Calculated properties

At the HSE06-D3(BJ)//r2SCAN+rVV10 level, the reaction MoOF3* + H2 → MoHF3(OH)* on amorphous TiO2 with 4.1 OH per nm², carrying the product of O-H* + MoOF4 → O-MoOF3* + HF (1.46 nm² cell) (remark: not checked against measurements; one patch of a glass that a learned potential made; the reference surface relaxed to a lower form) shows an activation barrier (from the adsorbed state) of 1.79 eV, a transition-state energy (relative to the separated reactants) of 1.64 eV and a reaction energy (from the separated reactants to the adsorbed products) of 0.82 eV.

According to r2SCAN+rVV10, a shorted capacitor of tetragonal (P4mm) BaTiO3 (001) between Ag(001) electrodes (17 cation planes thick, ending in BaO, fcc Ag strained to fit the film, abrupt single-domain model, planes counted from the interface that the polarization points away from) (remark: not checked against measurements) has a mean cation Bader charge in cation plane 13 of 1.56 e, a mean cation Bader charge in cation plane 14 of 2.30 e, a mean cation Bader charge in cation plane 15 of 1.56 e, a mean cation Bader charge in cation plane 16 of 2.28 e and a mean cation Bader charge in cation plane 17 of 1.53 e.

According to r2SCAN+rVV10, a C atom (in C2H5; bonded to 2 H and C, and to Si of the surface) of reacted GaEt3 (split into C4H10Ga (on Si) and C2H5 (on Si)) on bare Si(100) in the p(2×2) buckled-dimer reconstruction (surface coverage 0.85 nm⁻²) (remark: other products may be lower) has a bond length C-H of 1.10 Å, a bond length C-C of 1.53 Å, a bond length C-Si (to the surface) of 1.89 Å and a height above the adsorbate-free surface's top heavy atom of 1.5 Å.

According to r2SCAN-D4//ωB97X-D3(BJ), an intermediate formed when BBr3 undergoes gas-phase ligand exchange with AlH3 to yield BHBr2 and AlH2Br (in the singlet state, with the new bonds and those yet to be cleaved) (remark: not checked against measurements) has an enthalpy at 298 K relative to the separated reactants of -117.0 kJ/mol.